compound & system & method & remark & thermodynamic transition level (+1/-1) below E$_{C}$ (most favorable site per charge state, only hydride configurations at q = -1) [eV] & E$_{CBM}$ − ε(+1/-1), each charge state in its own ground-state site [eV] \\
\hline
H interstitial in amorphous In-W-O (In:W = 14:1) & model 5 (156 atoms/cell) & HSE06 (relaxed in HSE06) & a learned potential made the glass; not checked against measurements; the RPA puts such levels lower in energy & -1.21 & -0.80 \\